Calculated properties

PBEsol on rescaled r2SCAN geometries gives (100) cleavage through a layer of substitutional Pd on Cu sites in Cu (Fm-3m, cubic) (3.92 Pd atoms/nm² (1 per 4 primitive surface cells), charge-neutral supercell, cleaved between atomic layers 1.79 Å apart) (remark: not checked against measurements) a change in the rigid work of separation per Pd atom (from the pure crystal's) of 0.00 eV, a peak traction (in rigid separation, estimated at r2SCAN's peak opening) of 25.4 GPa and a relative change in the peak traction (from the pure crystal's, estimated at r2SCAN's peak opening) of 2.0 %.